formula & symmetry & case & functional & remark & result \\
\hline
MnNi$_3$Y$_2$Ge$_4$ & P$\bar{4}$m2 & -2.4% biaxial strain in the (001) plane, other dimensions held & DFT-PBEsol & - & density of states within about 0.2 eV of the Fermi level 0.539 states/eV per atom; largest spin moment on one atom 2.008 μB; mean in-plane stress, positive in tension -6.857 GPa \\
FeCdRbCsH$_6$ & P3m1 & - & DFT (LDA) & - & calculated smallest direct gap 1.296 eV \\
ThCu2Sb2 & P-3m1 & - & DFT-PBEsol & - & density of states within about 0.2 eV of the Fermi level 0.175 states/eV per atom \\
Cd$_3$SeTe$_2$ & C2 & on the lattice of Hg3SeTe2 & DFT (LDA) & - & calculated smallest direct gap 0.531 eV \\
cubic CoO & Fm$\bar{3}$m & +0.8% biaxial strain in the (110) plane & DFT-PBEsol & not the ground state & calculated band gap 0.00 eV \\
C$_4$H$_6$N$_4$O$_3$Se$_2$ & P$\bar{1}$ & - & DD-RSH-CAM & - & calculated smallest direct gap 6.187 eV \\
Cu$_2$Ni$_9$Fe & P4/mmm & - & DFT-PBEsol & - & density 9.298 g/cm³; mean distance to the nearest neighbour 2.457 Å; lattice constant a 3.487 Å; lattice constant c 10.44 Å; mean distance from the Ni site to its 12 nearest neighbours 2.464 Å \\
orthorhombic TaBiO$_4$ & - & - & DFT-r2SCAN & doubtful: it includes the strain energy of another functional's geometry & energy of formation -2.45 eV per atom \\